With MACE-MPA-0 (machine-learned potential), we obtain for Ag4Al (R-3m) an energy of formation of 0.0 eV per atom.

With DFT-r2SCAN, we obtain for Cu2HgGeTe4 (Ama2) an energy of formation of -0.1 eV per atom.

Calculations on RhBO3 (R-3c) with RPA@r²SCAN (remark: doubtful: it includes the strain energy of another functional's geometry) yield an energy of formation of -1.7 eV per atom.

Calculations on CaPt2GaPb (P4/nmm) with MACE-MPA-0 (machine-learned potential) yield an energy of formation of -0.6 eV per atom.

With MACE-MPA-0 (machine-learned potential), we obtain for Nb4WCr3N4 (Amm2) an energy of formation of -0.7 eV per atom.

With SevenNet-l3i5 (machine-learned potential), we obtain for cubic double perovskite Sr2AlNbO6 an energy of formation of -3.0 eV per atom.

Calculations on SnGe12C3 (Pm) with vdW-DF-cx (remark: doubtful: it includes the strain energy of another functional's geometry) yield an energy of formation of 0.4 eV per atom.

With SevenNet-0 (machine-learned potential), we obtain for CePtPO (P4/nmm) an energy of formation of -1.9 eV per atom.